DFT results

Calculations on the gas-phase dissociative ionization e⁻ + MeOCH2CH2OMe → CH3OCH2CH2⁺ (rearranged) + OCH3 + 2 e⁻ (parent molecule: 1,2-dimethoxyethane) with PBE0-D3(BJ)//ωB97X-D3(BJ) yield a thermochemical threshold energy at 0 K of 9.37 eV.
Calculations on a C–Zn defect pair (C_Si–Zn_Si) in elemental silicon (charge 0, spin 1, about C3v symmetry, nucleus: Si with 4 Si at 2.35 to 2.37 Å, 2.35 Å from the atom with the most spin, mean of 6 alike) with PBEsol on HSE06 geometries yield a net spin on the atom (in its Voronoi cell) of 0.041 electrons.
Calculations on an O atom (bonded to 3 In and 1 Zn; 3.66 Å from the defect) at interstitial H (charge -1; as H on metal; nearest metals In at 1.8 Å, In at 2.2 Å, Zn at 2.4 Å, In at 2.5 Å and In at 3.1 Å) in amorphous In-Ga-Zn oxide (In:Ga:Zn = 4:2:3) with r²SCAN (remark: such values missed their lab check; a learned potential made the glass; usually not the lowest form at this charge) yield a quadrupole coupling C_Q of ¹⁷O of -2.72 MHz and a field-gradient asymmetry η of 0.37.
With B2GP-PLYP-D3(BJ)//ωB97X-D3(BJ), we obtain for the gas-phase dissociation SnH2(NMe2) → SnH(NMe2) + H (remark: not checked against measurements) a bond dissociation energy at 0 K of 1.34 eV.
Calculations on one He atom in AlN glass (transition state at the bottleneck of one cell, ring of 4 Al and 4 N atoms, centered 1.82 Å from the nearest atom of the unperturbed glass, shortest He–Al distance 1.96 Å) with r2SCAN+rVV10 (remark: a learned potential made the glass) yield a harmonic wavenumber of the guest with the glass held still (highest mode) of 970 cm-1 and a harmonic wavenumber of the guest with the glass held still (2nd highest mode) of 540 cm-1.
With RPBE//rev-vdW-DF2, we obtain for the reaction Ir(MeCp)(cod)(g) + 75/2 O3(g) → Ir(s) + 14 CO2(g) + 75/2 O2(g) + 19/2 H2O(g) (cod: 1,5-cyclooctadiene) (remark: this method missed its lab check, putting depositions too far uphill) an electronic reaction energy of -132.62 eV, a reaction free energy with each gas at 1 bar (200 °C) of -147.82 eV, a reaction free energy with each gas at 1 bar (300 °C) of -151.12 eV and a reaction free energy with each gas at 1 bar (400 °C) of -154.34 eV.
Calculations on the etch step (*Ge)2(*GeH)GeH + H2O(g) + H2O(g) → (*Ge)2GeH(OH) + *GeH2 + H2O(g) (H2O breaking the Ge-Ge dimer bond, with a second H2O as the proton's relay) on H/Ge(100)-(2×1) with H-Ge-Ge-H dimers (cell area 1.28 nm²) with RPBE//r2SCAN+rVV10 (remark: not checked against measurements) yield a co-adsorption energy of both molecules before reaction (negative if bound) of 0.01 eV, a reaction energy (from the separated reactants to the separated products) of 0.43 eV, a reaction energy (from the separated reactants to the adsorbed products, before desorption) of 0.43 eV and a desorption energy of the gaseous product of 0.00 eV.
With B2GP-PLYP-D3(BJ)//ωB97X-D3(BJ), we obtain for the gas-phase dissociative electron attachment e⁻ + AlCl(NEtMe) → Al(NEtMe) + Cl⁻ (remark: not checked against measurements) a thermochemical threshold energy at 0 K of -0.18 eV.
Calculations on an Ag atom occupying a Ga lattice site (Ag_Ga) in indium gallium zinc oxide in P2/m (ordered cation distribution, stable (not metastable) configuration for each charge state) with HSE (remark: not checked against measurements) yield a change in formation energy at a hydrostatic volume change of -1.5% (charge 0) of 106 meV, a change in formation energy at a hydrostatic volume change of +1.5% (charge 0) of -106 meV, a change in formation energy at -2% biaxial strain in the (001) plane (charge 0) of 353 meV, a change in formation energy at +2% biaxial strain in the (001) plane (charge 0) of -288 meV, a change in formation energy at -1% strain under uniaxial stress along [100] (charge 0) of 43 meV and a change in formation energy at +1% strain under uniaxial stress along [100] (charge 0) of -48 meV.
Calculations on the reaction TiCl* + H* → Ti* + HCl* on Al-terminated γ-TiAl(110) with harmonic transition-state theory on optB88-vdW//rev-vdW-DF2 (remark: the same calculation in rev-vdW-DF2 missed its lab check on barriers) yield a log10 of the forward rate constant in s⁻¹ (200 °C, per site at unit coverages) of -13.8, a log10 of the forward rate constant in s⁻¹ (300 °C, per site at unit coverages) of -9.0, a log10 of the forward rate constant in s⁻¹ (400 °C, per site at unit coverages) of -5.6 and a log10 of the backward rate constant in s⁻¹ (300 °C, per site at unit coverages) of 12.6.
Calculations on an ordered monolayer of the phosphonic acid C8H19O3P (R-PO(OH)2 → RPO3H* + ½ H2, R = octyl) on pristine W(110) (grafting density 4.72 molecules/nm², 1 per simulation cell) with rev-vdW-DF2 (remark: this kind of calculation missed its lab check; such tilts were far too large) yield a tilt of the tails from the surface normal of 35 degrees.
Calculations on Mn substituting for Al at the coincidence interface of Al3Sc(111) with O-terminated α-quartz SiO2(0001) (one solute atom per 0.87 nm², matched at 3:4 surface cells, rotated by 30°, SiO2 strained by 1.7% and 1.7%) with RPBE (remark: the same calculation in r2SCAN missed its lab check; an idealized interface, with no sites tried inside the SiO2; the partner has distorted; a lower structure may exist; the conductor would break within itself first; the fracture surfaces are metastable; the bare oxygen-rich face may have a lower form) yield a Rice-Wang change in the work of separation per solute atom (negative if embrittling) (solute on the Al3Sc fracture surface) of 0.21 eV.
With r2SCAN+rVV10//rev-vdW-DF2, we obtain for the reaction Ti(CH3)2Cp2(g) + 2 SiH3CH3(g) → TiSi2(s) + 14/5 CpH(g) + 28/5 H2(g) (remark: this method missed its lab check, putting depositions too far uphill) an electronic reaction energy of 3.64 eV, a reaction free energy with each gas at 1 bar (200 °C) of 0.01 eV, a reaction free energy with each gas at 1 bar (300 °C) of -0.62 eV and a reaction free energy with each gas at 1 bar (400 °C) of -1.24 eV.
With scalar-relativistic LDA, we obtain for the isolated neutral S–Mn diatomic system (lowest-lying state found, measured from the free-atom dissociation limit) (remark: not checked against measurements) an interaction energy (1.8 Å apart) of -4.196 eV.
With transition-state theory on rev-vdW-DF2//r2SCAN+rVV10, we obtain for the reaction O-H* + Hf(OtBu)4 → O-Hf(OtBu)3* + tBuOH (Hf(OtBu)4 = tetrakis(tert-butoxo)hafnium) at a full inhibitor layer of butanethiol (bound by BuSH + OH* → C4H9S* + H2O; 3.3 per nm²) on amorphous HfO2 with 6.7 OH per nm² (1.19 nm² cell, gas at 10 Pa) (remark: not checked against measurements; a surface atom is drawn up, over an unknown barrier; an unconfirmed saddle; one patch of a glass that a learned potential made; with estimated vibrations) a log10 of the reverse rate constant in s⁻¹ (250 °C) of 10.4 and a log10 of the reaction probability per collision (250 °C) of -19.6.
With r2SCAN+rVV10 on r2SCAN geometries, we obtain for one Sb interstitial in porous carbon-doped oxide (SiCOH) with a methyl-to-Si ratio of 2/3 (charge state q = -1, electron chemical potential at midgap, average over the cells' most stable sites) (remark: not checked against measurements; the glass is a bond-switching model) a solution energy (against bulk Sb) of 3.70 eV and a solution energy (against a free Sb atom) of 0.91 eV.